PET-MAD-S 1.6 (machine-learned potential) gives LiAgMoO$_{4}$ (I$\bar{4}$) a polycrystalline shear modulus in the Voigt-Reuss-Hill approximation of 10.41 GPa, a VRH Young's modulus of 28.88 GPa, an elastic stiffness constant C$_{11}$ of 52.38 GPa, an elastic stiffness constant C$_{12}$ of 33.99 GPa, an elastic stiffness constant C$_{13}$ of 39.31 GPa and an elastic stiffness constant C$_{33}$ of 55.70 GPa.

SevenNet-l3i5 (machine-learned potential) predicts that Sr$_{2}$Zn$_{6}$In (P$\bar{3}$m1) has a polycrystalline shear modulus in the Voigt-Reuss-Hill approximation of 10.23 GPa, a VRH Young's modulus of 28.28 GPa, an elastic stiffness constant C$_{11}$ of 47.56 GPa, an elastic stiffness constant C$_{12}$ of 33.83 GPa, an elastic stiffness constant C$_{13}$ of 34.53 GPa and an elastic stiffness constant C$_{33}$ of 62.37 GPa.

MACE-MPA-0 (machine-learned potential) predicts that CoCu$_{3}$In$_{6}$ (P3m1) has a polycrystalline shear modulus in the Voigt-Reuss-Hill approximation of 20.75 GPa, a VRH Young's modulus of 56.92 GPa, an elastic stiffness constant C$_{11}$ of 95.47 GPa, an elastic stiffness constant C$_{12}$ of 68.11 GPa, an elastic stiffness constant C$_{13}$ of 51.41 GPa and an elastic stiffness constant C$_{33}$ of 134.0 GPa.

r²SCAN+rVV10 predicts that InSbTe$_{2}$ (P2$_{1}$/m) has a polycrystalline shear modulus in the Voigt-Reuss-Hill approximation of 13.70 GPa, a VRH Young's modulus of 36.38 GPa and a ν (Hill average) of 0.328.

MACE-MPA-0 (machine-learned potential) gives Ti$_{3}$FeRh$_{2}$ (P4/mmm) a polycrystalline shear modulus in the Voigt-Reuss-Hill approximation of 48.32 GPa, a VRH Young's modulus of 132.4 GPa, an elastic stiffness constant C$_{11}$ of 229.9 GPa, an elastic stiffness constant C$_{12}$ of 111.5 GPa, an elastic stiffness constant C$_{13}$ of 157.9 GPa and an elastic stiffness constant C$_{33}$ of 233.5 GPa.

DFT-r2SCAN predicts that Y$_{16}$Sc$_{3}$Al$_{5}$O$_{36}$ (P1) has a polycrystalline shear modulus in the Voigt-Reuss-Hill approximation of 61.40 GPa, a VRH Young's modulus of 159.2 GPa, an ω$_{max}$(Γ) of the simulation cell of 897.4 cm^-1, a mixing enthalpy with respect to P21/c Y$_{4}$Al$_{2}$O$_{9}$ and P21/c Y$_{4}$Sc$_{2}$O$_{9}$ of 15.89 meV/atom, a ν (Hill average) of 0.297 and a polycrystalline P-wave velocity of 6.885 km s⁻¹.

PET-MAD-S 1.6 (machine-learned potential) predicts that Sc4SbP2S (Cmmm) has a polycrystalline shear modulus in the Voigt-Reuss-Hill approximation of 61.25 GPa, a VRH Young's modulus of 148.2 GPa, an ω$_{max}$(Γ) of the simulation cell of 296.5 cm^-1, a mixing enthalpy with respect to Cmmm Sc$_{4}$Sb$_{3}$S and Cmmm Sc$_{4}$P$_{3}$S of 63.32 meV/atom, a ν (Hill average) of 0.210 and a polycrystalline P-wave velocity of 6.393 km s⁻¹.

PET-OMat-S (machine-learned potential) gives BaCoRhGe$_{2}$ (I$\bar{4}$m2) a polycrystalline shear modulus in the Voigt-Reuss-Hill approximation of 33.41 GPa, a VRH Young's modulus of 84.69 GPa, an elastic stiffness constant C$_{11}$ of 118.5 GPa, an elastic stiffness constant C$_{12}$ of 49.10 GPa, an elastic stiffness constant C$_{13}$ of 45.63 GPa and an elastic stiffness constant C$_{33}$ of 61.74 GPa.

r²SCAN+D3(BJ) gives SrTl$_{2}$O$_{2}$ (R$\bar{3}$m) a polycrystalline shear modulus in the Voigt-Reuss-Hill approximation of 19.90 GPa, a VRH Young's modulus of 51.09 GPa, an elastic stiffness constant C$_{11}$ of 90.00 GPa, an elastic stiffness constant C$_{12}$ of 39.10 GPa, an elastic stiffness constant C$_{13}$ of 21.49 GPa and an elastic stiffness constant C$_{33}$ of 42.71 GPa.

PET-OMat-S (machine-learned potential) gives SrCd$_{6}$Zn$_{2}$Ag$_{2}$ (Amm2) a polycrystalline shear modulus in the Voigt-Reuss-Hill approximation of 11.13 GPa, a VRH Young's modulus of 31.06 GPa, an ω$_{max}$(Γ) of the simulation cell of 145.1 cm^-1, a mixing enthalpy with respect to P$\bar{6}$m2 SrCd$_{6}$Zn$_{4}$ and P$\bar{6}$m2 SrCd$_{6}$Ag$_{4}$ of -1.676 meV/atom, a ν (Hill average) of 0.396 and a polycrystalline P-wave velocity of 2.955 km s⁻¹.

PET-OMat-S (machine-learned potential) gives Cu$_{6}$BiPS$_{8}$ (F$\bar{4}$3m) a polycrystalline shear modulus in the Voigt-Reuss-Hill approximation of 18.52 GPa, a VRH Young's modulus of 50.85 GPa, an ω$_{max}$(Γ) of the simulation cell of 335.0 cm^-1, a mixing enthalpy with respect to P$\bar{4}$3m Cu$_{3}$BiS$_{4}$ and P$\bar{4}$3m Cu$_{3}$PS$_{4}$ of 46.01 meV/atom, a ν (Hill average) of 0.372 and a polycrystalline P-wave velocity of 4.377 km s⁻¹.

PET-MAD-S 1.6 (machine-learned potential) gives FrRbCu$_{2}$Te$_{2}$ (Cm) a polycrystalline shear modulus in the Voigt-Reuss-Hill approximation of 9.44 GPa, a VRH Young's modulus of 24.35 GPa, a ν (Hill average) of 0.290, a polycrystalline P-wave velocity of 2.409 km s⁻¹, a polycrystalline shear wave velocity of 1.310 km s⁻¹ and an elastic Debye temperature θ$_{D}$ of 133.3 K.

SevenNet-l3i5 (machine-learned potential) predicts that Mg$_{6}$PtAg$_{2}$ (P$\bar{3}$m1) has a polycrystalline shear modulus in the Voigt-Reuss-Hill approximation of 8.87 GPa, a VRH Young's modulus of 25.27 GPa, an elastic stiffness constant C$_{11}$ of 83.87 GPa, an elastic stiffness constant C$_{12}$ of 55.98 GPa, an elastic stiffness constant C$_{13}$ of 33.64 GPa and an elastic stiffness constant C$_{33}$ of 92.17 GPa.

PBE0 gives CaAlGeO$_{4}$F (C2/c) a polycrystalline shear modulus in the Voigt-Reuss-Hill approximation of 67.84 GPa, a VRH Young's modulus of 171.7 GPa, an ω$_{max}$(Γ) of the simulation cell of 874.4 cm^-1, a ν (Hill average) of 0.265, a polycrystalline P-wave velocity of 7.253 km s⁻¹ and a polycrystalline shear wave velocity of 4.101 km s⁻¹.

SevenNet-0 (machine-learned potential) predicts that Ru$_{2}$AuAl$_{3}$ (P4/mmm) has a polycrystalline shear modulus in the Voigt-Reuss-Hill approximation of 35.69 GPa, a VRH Young's modulus of 98.42 GPa, an elastic stiffness constant C$_{11}$ of 230.3 GPa, an elastic stiffness constant C$_{12}$ of 118.0 GPa, an elastic stiffness constant C$_{13}$ of 106.2 GPa and an elastic stiffness constant C$_{33}$ of 143.1 GPa.

PET-OMat-S (machine-learned potential) gives Rb$_{2}$MnCu$_{2}$Te$_{4}$ (C2/m) a polycrystalline shear modulus in the Voigt-Reuss-Hill approximation of 9.45 GPa, a VRH Young's modulus of 24.75 GPa, a ν (Hill average) of 0.310, a polycrystalline P-wave velocity of 2.569 km s⁻¹, a polycrystalline shear wave velocity of 1.348 km s⁻¹ and an elastic Debye temperature θ$_{D}$ of 143.4 K.